Computed values

the reaction CH3N* → CH2N* + H* on Ni(111) by rev-vdW-DF2 (remark: this method missed its lab check) → E<sub>TS</sub> − E<sub>IS</sub>, with the adsorbed reactant as initial state 0.88 eV
MoO(OH)Br<sub>2</sub>(ads) → MoO<sub>2</sub>Br<sub>2</sub>(ads) + H(ads) on the Mo(321) surface by r²SCAN+rVV10//rev-vdW-DF2 (remark: the same calculation in rev-vdW-DF2 missed its lab check) → E<sub>TS</sub> − E<sub>IS</sub>, with the adsorbed reactant as initial state 0.58 eV
the reaction CHC* → C2* + H* on Si-terminated C49-TiSi2(021) (axes a < c < b) by r²SCAN+rVV10//rev-vdW-DF2 (remark: the same calculation in rev-vdW-DF2 missed its lab check) → E<sub>TS</sub> − E<sub>IS</sub>, with the adsorbed reactant as initial state 1.29 eV
ring cleavage of surface-bound cyclo[C(CHC)CHCHCHCH] to give the open-chain species CHCHC(CHC)CHCH* on Co(0001) by RPBE//rev-vdW-DF2 → E<sub>TS</sub> − E<sub>IS</sub>, with the adsorbed reactant as initial state 1.00 eV
formation of Mo(NH)(PF<sub>3</sub>)* and H* from Mo(NH<sub>2</sub>)(PF<sub>3</sub>)* on the Mo/N-terminated β-Mo<sub>2</sub>N(001) slab by r²SCAN+rVV10//rev-vdW-DF2 (remark: the same calculation in rev-vdW-DF2 missed its lab check) → E<sub>TS</sub> − E<sub>IS</sub>, with the adsorbed reactant as initial state 1.15 eV
the reaction CH3CH2C(C)(O)CHCHC* → CH3CH2C(O)CHCHC* + C* on Rh(211) by r²SCAN+rVV10//rev-vdW-DF2 (remark: the same calculation in rev-vdW-DF2 missed its lab check; the slab's lower magnetic state isn't used) → E<sub>TS</sub> − E<sub>IS</sub>, with the adsorbed reactant as initial state 0.88 eV
IrCl(CO)<sub>2</sub>* → IrCl(CO)* + CO* on Al/Ir-terminated IrAl(110) by optB88-vdW//rev-vdW-DF2 (remark: the same calculation in rev-vdW-DF2 missed its lab check; the barrier may be too low, as DFT didn't follow the whole path) → E<sub>TS</sub> − E<sub>IS</sub>, with the adsorbed reactant as initial state 0.12 eV
dissociation of adsorbed SiH<sub>3</sub>Br into SiH<sub>2</sub>Br* and H* on Si-terminated t-MoSi<sub>2</sub>(112) (tetragonal) by r²SCAN+rVV10//rev-vdW-DF2 (remark: the same calculation in rev-vdW-DF2 missed its lab check) → E<sub>TS</sub> − E<sub>IS</sub>, with the adsorbed reactant as initial state 0.37 eV, transition-state level on the energy profile, with the gas-phase reactant as zero -0.04 eV
the reaction Ti(NH2)(HI)* → Ti(NH2)* + HI* on N/Ti-terminated TiN(100) by optB88-vdW//rev-vdW-DF2 (remark: the same calculation in rev-vdW-DF2 missed its lab check; the top lies below the separated reactants or products) → E<sub>TS</sub> − E<sub>IS</sub>, with the adsorbed reactant as initial state 0.55 eV
the reaction Si(CH3)3(OH)* → Si(CH3)3* + OH* on Ru(0001) by RPBE//rev-vdW-DF2 → E<sub>TS</sub> − E<sub>IS</sub>, with the adsorbed reactant as initial state 1.47 eV, transition-state level on the energy profile, with the gas-phase reactant as zero 1.55 eV
reaction SiF* → F* + Si* on Ru/Si-terminated CsCl-type RuSi(110) by optB88-vdW//rev-vdW-DF2 (remark: the same calculation in rev-vdW-DF2 missed its lab check) → E<sub>TS</sub> − E<sub>IS</sub>, with the adsorbed reactant as initial state 0.93 eV
BBB* dissociation to B2* + B* on the RhAl(110) surface exposing both Al and Rh by RPBE//rev-vdW-DF2 (remark: the barrier may be too low, as DFT didn't follow the whole path) → E<sub>TS</sub> − E<sub>IS</sub>, with the adsorbed reactant as initial state 1.27 eV
surface reaction Al(C<sub>2</sub>H<sub>5</sub>)<sub>2</sub>Br* → Al(C<sub>2</sub>H<sub>5</sub>)<sub>2</sub>* + Br* on the Al-terminated γ-TiAl(110) surface by RPBE//rev-vdW-DF2 (remark: a reactant or product has no intact minimum; further bonds break past the saddle) → E<sub>TS</sub> − E<sub>IS</sub>, with the adsorbed reactant as initial state 0.16 eV, transition-state level on the energy profile, with the gas-phase reactant as zero -0.30 eV
SiClCH₃* → SiCH₃* + Cl* on Cu(111) by RPBE//rev-vdW-DF2 → E<sub>TS</sub> − E<sub>IS</sub>, with the adsorbed reactant as initial state 0.43 eV
CH<sub>2</sub>CHCH* dissociation to CHCHCH* + H* on the CoAl(110) surface exposing both Al and Co by optB88-vdW//rev-vdW-DF2 (remark: the same calculation in rev-vdW-DF2 missed its lab check) → E<sub>TS</sub> − E<sub>IS</sub>, with the adsorbed reactant as initial state 0.43 eV
the reaction HCN* → CN* + H* on Ir(211) by rev-vdW-DF2 (remark: this method missed its lab check) → E<sub>TS</sub> − E<sub>IS</sub>, with the adsorbed reactant as initial state 0.52 eV, transition-state level on the energy profile, with the gas-phase reactant as zero -1.49 eV
the reaction SiH2CH3* → SiHCH3* + H* on Co/Si-terminated CoSi2(110) by r²SCAN+rVV10//rev-vdW-DF2 (remark: the same calculation in rev-vdW-DF2 missed its lab check) → E<sub>TS</sub> − E<sub>IS</sub>, with the adsorbed reactant as initial state 0.20 eV
reaction BC* → B* + C* on Al/Ni-terminated NiAl(110) by r²SCAN+rVV10//rev-vdW-DF2 (remark: the same calculation in rev-vdW-DF2 missed its lab check; the saddle has no imaginary mode on a rigid slab) → E<sub>TS</sub> − E<sub>IS</sub>, with the adsorbed reactant as initial state 1.45 eV
dissociation of adsorbed CHCHCHCHCC into CCHCHCHCC* and H* on Si-terminated t-WSi<sub>2</sub>(112) (tetragonal) by r²SCAN+rVV10//rev-vdW-DF2 (remark: the same calculation in rev-vdW-DF2 missed its lab check; the surface itself rearranges) → E<sub>TS</sub> − E<sub>IS</sub>, with the adsorbed reactant as initial state 1.27 eV
the reaction SiH2I* → SiH2* + I* on Si-terminated PtSi(011) (axes b < a < c) by optB88-vdW//rev-vdW-DF2 (remark: the same calculation in rev-vdW-DF2 missed its lab check) → E<sub>TS</sub> − E<sub>IS</sub>, with the adsorbed reactant as initial state 0.27 eV
dissociation of adsorbed cyclo[C(CH<sub>2</sub>CH<sub>3</sub>)(SiI<sub>2</sub>)CHCHCHCH] into adsorbed EtCp and SiI<sub>2</sub> on the Ni/Si-terminated (111) surface of NiSi by r²SCAN+rVV10//rev-vdW-DF2 (remark: the same calculation in rev-vdW-DF2 missed its lab check) → E<sub>TS</sub> − E<sub>IS</sub>, with the adsorbed reactant as initial state 0.61 eV
CH<sub>4</sub>* dissociation to CH<sub>3</sub>* + H* on the Al<sub>3</sub>Sc(111) surface exposing both Al and Sc by optB88-vdW//rev-vdW-DF2 (remark: the same calculation in rev-vdW-DF2 missed its lab check) → E<sub>TS</sub> − E<sub>IS</sub>, with the adsorbed reactant as initial state 1.38 eV, transition-state level on the energy profile, with the gas-phase reactant as zero 1.16 eV
CH<sub>2</sub>CH* dissociation into CH<sub>2</sub>* and CH* on W(110) by optB88-vdW//rev-vdW-DF2 (remark: the same calculation in rev-vdW-DF2 missed its lab check) → E<sub>TS</sub> − E<sub>IS</sub>, with the adsorbed reactant as initial state 0.84 eV
reaction SiH2SiH2* → 2 SiH2* on Co/Si-terminated CoSi(100) precovered with 12.8 Si per nm², periodic surface cell of 1.17 square nanometres by RPBE//rev-vdW-DF2 (remark: the surface itself rearranges) → E<sub>TS</sub> − E<sub>IS</sub>, with the adsorbed reactant as initial state 1.22 eV